Simulation summary

When the (101) surface of HfTi2Al4 (I4/mmm) (4.1 Å film) is calculated with HSE, the computed band gap is 0.00 eV. When the (11-20) surface of K2AgAuTe2 (P-6m2) (7.0 Å film) is calculated with GGA-PBEsol, the computed band gap is 1.42 eV. When a (11$\bar{2}$0) slab of In$_2$AuCoSb$_2$ (R$\bar{3}$m) (6.7 Å film) is calculated with HSE, the computed band gap is 0.00 eV. When Ca$_2$NBr (R$\bar{3}$m) is calculated with HSE06@PBE, the computed band gap is 3.74 eV.